Calculated properties

| compound | space group | case | theory | net spin on the atom (in its Voronoi cell) [electrons] | net s spin on the atom (in its PAW sphere) [electrons] | net p spin on the atom (in its PAW sphere) [electrons] | net d spin on the atom (in its PAW sphere) [electrons] | net f spin on the atom (in its PAW sphere) [electrons] |
|---|---|---|---|---|---|---|---|---|
| monoclinic HfO2 | P21/c | Al on Hf's site next to W on Hf's site, charge -2, spin 3/2, about C1 symmetry, nucleus: W with 6 O at 2.02 to 2.23 Å, part of the defect and with the most spin | DFT-HSE06 | 2.273 | 0.109 | 0.005 | 2.107 | 0.002 |